First-principles data

## (110)-oriented tetragonal Fe$_{5}$PtPd$_{4}$ surface (space group P4/mmm, no. 123), slab thickness = 7.6 Å
r2SCAN results
average DOS within approximately ±0.2 eV of the Fermi level: 0.693 states/eV per atom
spin polarization ratio near the Fermi energy: -67.18 %
maximum local spin moment: 3.401 Bohr magnetons

## (10$\bar{1}$0)-oriented trigonal Pd$_{2}$NiSb$_{6}$ surface (space group P$\bar{3}$1m, no. 162), slab thickness = 17.2 Å
r2SCAN results
average DOS within approximately ±0.2 eV of the Fermi level: 0.507 states/eV per atom

## tetragonal Sc$_{4}$TiIr$_{5}$ (space group P4/mmm, no. 123)
LDA results
remark: doubtful
average DOS within approximately ±0.2 eV of the Fermi level: 0.445 states/eV per atom

## cubic Co (cobalt) (space group Fm$\bar{3}$m, no. 225), (111) face, slab thickness = 10.0 Å
PBEsol+SOC results
average DOS within approximately ±0.2 eV of the Fermi level: 1.071 states/eV per atom
maximum local spin moment: 1.704 Bohr magnetons
maximum absolute m$_{orb}$ over all atomic sites: 0.079 Bohr magnetons

## W2CoNi (space group C2/m)
PBEsol results
average DOS within approximately ±0.2 eV of the Fermi level: 1.047 states/eV per atom
Fermi-surface average of v$_{F}$: 3.350 10⁵ m/s
VRH shear modulus G: 71.41 GPa
VRH Young's modulus: 197.2 GPa
isotropic Poisson ratio (VRH): 0.381
polycrystalline longitudinal elastic wave velocity v$_{l}$: 4.930 km s⁻¹

## ordered CaSnAs$_{0.5}$P$_{0.5}$, (110)-cut slab, thickness ≈ 12 Å, Y substituted for the outermost Ca
r2SCAN results
remark: doubtful
average DOS within approximately ±0.2 eV of the Fermi level: 0.181 states/eV per atom

## (101)-oriented tetragonal Ti$_{5}$Co$_{3}$Al$_{2}$ surface (space group P4/mmm, no. 123), slab thickness = 11.3 Å
r2SCAN results
remark: doubtful: two programs disagree under PBEsol
average DOS within approximately ±0.2 eV of the Fermi level: 0.694 states/eV per atom

## orthorhombic ordered Si$_{0.5}$Sn$_{0.5}$ (space group Pmna, no. 53)
PBEsol results
average DOS within approximately ±0.2 eV of the Fermi level: 0.092 states/eV per atom

## tetragonal Nb$_{4}$Ru$_{5}$Zn (space group P4/mmm, no. 123)
PBEsol results
average DOS within approximately ±0.2 eV of the Fermi level: 0.986 states/eV per atom

## (10$\bar{1}$0)-oriented trigonal Co$_{2}$Ga$_{2}$Ge surface (space group P$\bar{3}$m1, no. 164), slab thickness = 10.2 Å
HISS+SOC results
remark: doubtful: the cells may be in different spin or electronic states, so their differences needn't come from the stated change
average DOS within approximately ±0.2 eV of the Fermi level: 0.281 states/eV per atom

## rhombohedral Cd$_{2}$HgO$_{3}$ (space group R$\bar{3}$m, no. 166)
PBEsol results
average DOS within approximately ±0.2 eV of the Fermi level: 0.141 states/eV per atom

## (010)-oriented orthorhombic MgRuIn$_{2}$ surface (space group Cmcm, no. 63), slab thickness = 10.5 Å
SG4 results
average DOS within approximately ±0.2 eV of the Fermi level: 0.385 states/eV per atom

## hexagonal Zr$_{3}$Rh$_{2}$NiGa$_{3}$ (space group P$\bar{6}$2m, no. 189)
r2SCAN results
average DOS within approximately ±0.2 eV of the Fermi level: 0.510 states/eV per atom

## (100)-oriented tetragonal Sc$_{3}$SnO surface (space group P4/mbm, no. 127), slab thickness = 6.2 Å
HSE06 results
average DOS within approximately ±0.2 eV of the Fermi level: 0.590 states/eV per atom

## Nb$_{2}$W, (001)-cut slab, thickness ≈ 10 Å, Mo substituted for the outermost Nb
optPBE-vdW results
average DOS within approximately ±0.2 eV of the Fermi level: 1.481 states/eV per atom

## (110)-oriented tetragonal Ca$_{3}$CuN$_{2}$O surface (space group P4/mmm, no. 123), slab thickness = 12.3 Å
BEEF-vdW results
average DOS within approximately ±0.2 eV of the Fermi level: 0.608 states/eV per atom